Calculated properties

At the r2SCAN meta-GGA level, tetragonal K₂MnAs₂O₇ (P-42₁m) shows a magnetic moment of 0.0 μB/atom.

According to LDA (VWN), orthorhombic CoPtPdRu (Pmmm) has a magnetic moment of 0.6 μB/atom.

According to HSEsol, rhombohedral Li₂CoMn₃O₈ (R3m) has a magnetic moment of 0.4 μB/atom.

According to PBE+U, orthorhombic EuGa₂Se₄ (Cccm) has a magnetic moment of 1.0 μB/atom.

According to rSCAN, β-H₂NiO₂ (under 1 GPa pressure) has a magnetic moment of 0.4 μB/atom.

At the GGA-PBE level, CaFe2Ga6Al3 (P6/mmm) shows a magnetic moment of 0.0 μB/atom.

At the WC level, cubic SmS (Fm-3m) (+2% uniaxial strain parallel to [110]) shows a magnetic moment of 2.9 μB/atom.

According to GGA-PBE, CrFe3O6 (R3) (+1% biaxial strain in the (0001) plane) has a magnetic moment of 0.2 μB/atom.

According to GGA-PBE, trigonal FeAl₂F₉ (P-3m1) (+2% (0001) biaxial strain) has a magnetic moment of 0.4 μB/atom.

At the DFT-LDA level, PdFe2 (P-3m1) shows a magnetic moment of 2.0 μB/atom.

According to GGA-PBE, hexagonal Mn₃Co₉Si (P6₃/mmc) has a magnetic moment of 1.5 μB/atom.

According to GGA-PBE, monoclinic Fe₂CoNiB₄ (Pm) (+1% (001) biaxial strain) has a magnetic moment of 0.2 μB/atom.

At the GGA-PBE level, orthorhombic MnSnBi (Fmmm) shows a magnetic moment of 1.0 μB/atom.

At the GGA-PBE level, Sr2NbRuO6 (P4/mbm) shows a magnetic moment of 0.1 μB/atom.

At the r2SCAN+rVV10 level, tetragonal CdSn₃Cu₂O₆ (P4mm) (-2.25% (001) biaxial strain) shows a magnetic moment of 0.0 μB/atom.

At the LAK level, monoclinic RuTaO₄ (P2₁/c) shows a magnetic moment of 0.2 μB/atom.

At the GGA-PBEsol level, B2 PdMn (+3% (110) biaxial strain) shows a magnetic moment of 0.0 μB/atom.

According to GGA-PBE, Mn2Pt3Ni3 (Pmmm) has a magnetic moment of 1.2 μB/atom.

At the r2SCAN meta-GGA level, monoclinic Ni₅ReO₈ (Cm) shows a magnetic moment of 0.1 μB/atom.

According to GGA-PBEsol, tetragonal CoSbO₄ (I-4m2) (-0.8% (100) biaxial strain) (remark: doubtful) has a magnetic moment of 0.2 μB/atom.

According to revPBE, hexagonal PdNi₅ (P-6m2) has a magnetic moment of 0.6 μB/atom.

At the DFT-LDA level, Ni (ferromagnetic (001) planes stacked antiferromagnetically) shows a magnetic moment of 0.0 μB/atom. In the lab, Ni (fcc, Fm-3m) shows a saturation moment per atom of 0.61 μB (0 K).

According to GGA-PBE, hexagonal HfCrAlC (P6₃mc) (using the TiCrAlC cell parameters) has a magnetic moment of 0.1 μB/atom.

At the GGA-PBE level, cubic IrLi₃N (Pm-3m) shows a magnetic moment of 0.3 μB/atom.

At the revPBE level, a sheet of NiO shows a magnetic moment of 0.6 μB/atom.

At the GGA-PBE level, hexagonal NiAg (P-6m2) (remark: doubtful) shows a magnetic moment of 0.1 μB/atom.

At the r2SCAN meta-GGA level, trigonal Hg₂Fe₂Nb₂O₉ (P-3c1) shows a magnetic moment of 0.0 μB/atom.

According to LAK, hexagonal WMoCo₆ (P-6m2) (under 20 GPa pressure) (remark: doubtful) has a magnetic moment of 0.5 μB/atom.

At the GGA-PBEsol level, Fe3NiB4 (Imm2) (-2% uniaxial strain along [001]) shows a magnetic moment of 0.4 μB/atom.

According to r2SCAN meta-GGA, tetragonal KCoF₃ (P4/mmm) (-3% uniaxial strain parallel to [100]) has a magnetic moment of 0.0 μB/atom.

According to GGA-PBEsol, hexagonal Ir₂Co₃Al₅ (P-6m2) has a magnetic moment of 0.2 μB/atom.

At the rev-vdW-DF2 level, La2RuAlO6 (P4/mmm) (at 9 GPa) shows a magnetic moment of 0.0 μB/atom.